DFT results

PBEsol predicts that MgTi (No. 166) has an energy of formation of 0.20 eV/atom.
PBE predicts that Hf2N3V (No. 139) has an energy of formation of -1.50 eV/atom.
MACE-MPA-0 (machine-learned potential) predicts that NiPd2Zn (P4/mmm) has an energy of formation of -0.25 eV/atom.
PBE predicts that BaMn9Sn4 (No. 140) has an energy of formation of 0.10 eV/atom.
PBE predicts that TaNbO5 (Pmn21) has an energy of formation of -2.75 eV/atom.
MACE-MPA-0 (machine-learned potential) gives ThCr2Si2-type Pd2Sb2Sr an energy of formation of -0.75 eV/atom.
PET-OMat-S (machine-learned potential) gives Al2CNTi4 (No. 164) an energy of formation of -0.97 eV/atom.
PBEsol gives Ga2Nb3Ta3 (No. 25) an energy of formation of -0.16 eV/atom.
PBE gives Ba3NiP2O (P4/mmm) an energy of formation of -1.09 eV/atom.
MACE-MPA-0 (machine-learned potential) predicts that Hf2Si4TiV (No. 25) has an energy of formation of -0.41 eV/atom.
PBE predicts that AgInPCl (P-6m2) has an energy of formation of 0.00 eV/atom.
PBE predicts that CCrNTa (No. 156) (remark: doubtful: it includes the strain energy of another functional's geometry) has an energy of formation of -0.35 eV/atom.